Task: estimate the transition-state theory on HSE06-D3(BJ)//r2SCAN+rVV10 result for the reaction O-H* + SiH3Cl → O-SiH2Cl* + H2 on amorphous SiO2 with 4.1 OH/nm² (1.45 nm² periodic slab, gas held at 10 Pa) (remark: r2SCAN+rVV10 missed its lab check on sticking probabilities; one patch of a glass that a learned potential made; the slab has a lower form; with estimated vibrations).
Answer: log10(k/s⁻¹) from the adsorbed state at 250 °C -0.3